First-principles data

When HfZrTi₂O₈ (space group Cm, #8) (-3% uniaxial strain along [010], other dimensions held) is calculated with DFT-PBEsol, the energy relative to the unstrained cell is 10.37 meV/atom and the uniaxial stress, positive in tension is -8.360 GPa.
When ZrHfSiO₆ (space group P2, #3) (+4.5% uniaxial strain along [010], other dimensions held) is calculated with CHGNet 0.3.0+D3(BJ) (machine-learned potential), the energy relative to the unstrained cell is 12.57 meV/atom and the uniaxial stress, positive in tension is 4.405 GPa.
When a 2D form of MoReS₄ (+1.6% biaxial strain in its plane) is calculated with DFT-PBE, the energy relative to the unstrained cell is 4.079 meV/atom and the mean in-plane stress, positive in tension is 1.115 N/m.
When Co₄Cu₃ (space group P3m1, #156) (+1.5% shear strain between [1-100] and [11-20]) is calculated with PET-OMat-S (machine-learned potential), the energy relative to the unstrained cell is 0.565 meV/atom and the shear stress is 1.063 GPa.
We ran PET-OMat-S (machine-learned potential) on In₂GaBAs₄ (space group I4̄, #82) (-1% biaxial strain in the (100) plane) and found that its energy relative to the unstrained cell is 1.528 meV/atom and its mean in-plane stress, positive in tension is -1.055 GPa.
We ran MACE-MPA-0 (machine-learned potential) on Mg₂HgIn₂Pb (space group Pm, #6) (-3% biaxial strain in the (010) plane, other dimensions held) and found that its energy relative to the unstrained cell is 11.84 meV/atom and its mean in-plane stress, positive in tension is -2.719 GPa.
We ran DFT-PBEsol on BiCu₃S₃ (space group R3̄, #148) (+1.6% biaxial strain in the (0001) plane) and found that its energy relative to the unstrained cell is 3.439 meV/atom and its mean in-plane stress, positive in tension is 1.951 GPa.
When Cs₂SnBrClI₄ (space group I4mm, #107) (+1.5% biaxial strain in the (001) plane) is calculated with DFT (LDA), the energy relative to the unstrained cell is 1.594 meV/atom and the mean in-plane stress, positive in tension is 0.442 GPa.
When ordered Ge₀.₇₅Si₀.₂₅ (space group P3m1, #156) (-1.2% biaxial strain in the (0001) plane) is calculated with DFT-PBEsol, the energy relative to the unstrained cell is 3.562 meV/atom and the mean in-plane stress, positive in tension is -2.276 GPa.
We ran PET-OMat-S (machine-learned potential) on TaV₃O₈ (space group Cmmm, #65) (+0.8% biaxial strain in the (100) plane) and found that its energy relative to the unstrained cell is 2.319 meV/atom and its mean in-plane stress, positive in tension is 4.228 GPa.
We ran DFT-PBEsol on ScCu3In2O6 (space group C2/m) (+0.5% uniaxial strain along [010]) and found that its energy relative to the unstrained cell is 0.112 meV/atom and its uniaxial stress, positive in tension is 0.707 GPa.
When WMoS₂Se₂ (space group P6̄m2, #187) (+1% uniaxial strain along [1-100]) is calculated with rev-vdW-DF2, the energy relative to the unstrained cell is 1.080 meV/atom and the uniaxial stress, positive in tension is 1.911 GPa.
We ran DFT-PBEsol on InGaAsSb (space group Pmm2, #25) (-0.8% biaxial strain in the (100) plane) and found that its energy relative to the unstrained cell is 1.315 meV/atom and its mean in-plane stress, positive in tension is -0.884 GPa.
When a 2D form of MoVS₄ (-0.8% uniaxial strain in its plane, at right angles to a shortest lattice vector) is calculated with SevenNet-l3i5 (machine-learned potential), the energy relative to the unstrained cell is 0.555 meV/atom and the uniaxial stress, positive in tension is -0.740 N/m.
When CoNiSi4 (space group P4/mmm) (-2.25% uniaxial strain along [100], other dimensions held) is calculated with GFN1-xTB (tight binding), the energy relative to the unstrained cell is 4.492 meV/atom and the uniaxial stress, positive in tension is -4.707 GPa.
When rutile SnO₂ (space group P4₂/mnm, #136) (+2% biaxial strain in the (110) plane) is calculated with DFT (LDA), the energy relative to the unstrained cell is 14.57 meV/atom and the mean in-plane stress, positive in tension is 9.531 GPa.
When TiRh (space group P4/mmm) (+2.4% biaxial strain in the (001) plane) is calculated with PW91 (remark: doubtful), the energy relative to the unstrained cell is 6.486 meV/atom.
When tetragonal ZrO₂ (-0.75% uniaxial strain along [110]) is calculated with rigid-ion Morse (force field) (remark: doubtful), the energy relative to the unstrained cell is 1.252 meV/atom and the uniaxial stress, positive in tension is -4.860 GPa.
When Sr₂MoCrO₆ (space group P4/mmm, #123) (+1% biaxial strain in the (001) plane) is calculated with PET-OMat-S (machine-learned potential) (remark: not the ground state), the energy relative to the unstrained cell is 2.310 meV/atom and the mean in-plane stress, positive in tension is 2.879 GPa.
When ScGaO₃ (space group C2/m, #12) (+1.2% biaxial strain in the (010) plane) is calculated with PET-OMat-S (machine-learned potential), the energy relative to the unstrained cell is 2.995 meV/atom and the mean in-plane stress, positive in tension is 3.259 GPa.
When ordered InP₀.₅As₀.₅ (space group Pmn2₁, #31) (+2.25% shear strain between [010] and [001]) is calculated with DFT-PBEsol, the energy relative to the unstrained cell is 0.990 meV/atom and the shear stress is 0.526 GPa.
We ran PET-OMAD-S (machine-learned potential) on Pd₅B (space group I4/mmm, #139) (-2.4% uniaxial strain along [110]) and found that its energy relative to the unstrained cell is 4.447 meV/atom and its uniaxial stress, positive in tension is -4.042 GPa.
We ran DFT-r2SCAN on Sn4S2SeTe (space group C2/m) (+0.5% biaxial strain in the (100) plane) and found that its energy relative to the unstrained cell is 0.286 meV/atom and its mean in-plane stress, positive in tension is 0.365 GPa.
We ran PET-OMAD-S+D3(BJ) (machine-learned potential) on Li₅AgCl₆ (space group C2/m, #12) (-2% biaxial strain in the (010) plane) and found that its energy relative to the unstrained cell is 3.457 meV/atom and its mean in-plane stress, positive in tension is -1.739 GPa.